Simulation summary

Task: estimate the PBE result for Ni2AuAg(010) (C2/m, #12) (4.2 Å film).
Answer: surface energy 1.22 J/m²